DFT results

HSE12s+SOC run on ordered ZnS0.75Te0.25 (space group #160) finished: calculated E_g = 0.89 eV
DFT (PBEsol) run on Sn3Ge3Si (space group #1) finished: mean density of states in a window of roughly ±0.4 eV centred on E_F = 0.116 states/eV per atom